formula  system  theory  remark  result
Cl on O's site in amorphous InGaZnO4 of low density (5.53 g/cm³)  mean over sites  DD-PBE0 + transition-state theory with r2SCAN prefactors  a learned potential made the glass; not checked against measurements; a lower hop is often missed; one hop doesn't show how mobile it is  log₁₀(k/s⁻¹) for the lowest-barrier Cl hop to another site, q = +1, 100 °C -0.2; log₁₀(k/s⁻¹) for the lowest-barrier Cl hop to another site, q = +1, 250 °C 3.6; log₁₀(k/s⁻¹) for the lowest-barrier Cl hop to another site, q = +1, 400 °C 5.7
interstitial O in amorphous In-Ga-Zn oxide (In:Ga:Zn = 4:2:3)  mean over sites  HISS + transition-state theory with r2SCAN prefactors  a learned potential made the glass; not checked against measurements; it may sooner change its charge at most sites; a lower hop is often missed  log10 of the O-O bond-switching rate per second to another O pair over the lowest barrier, charge 0, T = 100 °C -9.7; log10 of the O-O bond-switching rate per second to another O pair over the lowest barrier, charge 0, T = 250 °C -3.2; log10 of the O-O bond-switching rate per second to another O pair over the lowest barrier, charge 0, T = 400 °C 0.4